Simulation summary

[r2SCAN+rVV10//rev-vdW-DF2] an adlayer of CH on Co/Si-terminated CoSi2(110), 1.21 nm² cell (remark: not checked against measurements; the surface itself rearranges; lies above a mixture of thinner and denser layers in rev-vdW-DF2): mean formation energy per adsorbate (7.4 per nm², against CH4(g) and H2(g)) = 1.35 eV